Within PBE, WS3 (P-421m) is found to have a ΔE relative to P6/mmm of -183.8 meV/atom.
Within GFN1-xTB (tight binding), α-Ti (P63/mmc) is found to have a ΔE relative to P6/mmm of -153.9 meV/atom.
Hg (mercury) (I4/mmm) was studied in MACE-MPA-0 (machine-learned potential) (remark: doubtful: it relaxed to a cell whose proportions differ from the given one's by over 8%), where its ΔE relative to P6/mmm equals -3.82 meV/atom.